Calculated properties

## MgSr2As2 [Cmc21, No. 36]
r²SCAN+rVV10 results
field gradient Vzz (Mg): -0.86 ×10²¹ V/m²
field gradient's asymmetry (Mg): 0.86
quadrupole coupling size (Mg): 4.15 MHz
highest NQR line (Mg): 1.12 MHz